Computed values

crystal, symmetry, case, theory, remark, energy measured from that of the C2/m ordering with an unlike-pair fraction of 33% [meV atom⁻¹]
monoclinic Ta2Nb5C7, C2/m, "C2/m site ordering, fraction of unlike pairs = 38%", TPSS, doubtful: it includes the strain energy of another functional's geometry, -0.647
monoclinic Hf8C3N3, Cm, "Cm site ordering, fraction of unlike pairs = 67%", BLYP, doubtful: it includes the strain energy of another functional's geometry, -19.12
monoclinic HfMo2N3, C2/m, "C2/m site ordering, fraction of unlike pairs = 50%", WC, doubtful: it includes the strain energy of another functional's geometry, -31.33
monoclinic WMo2N3, C2/m, "C2/m site ordering, fraction of unlike pairs = 50%", PET-MAD-S 1.6 (machine-learned potential), -, 0.512
triclinic ordered Hf0.5Zr0.5S2, P-1, -, GGA-PBEsol, doubtful: it includes the strain energy of another functional's geometry, 0.194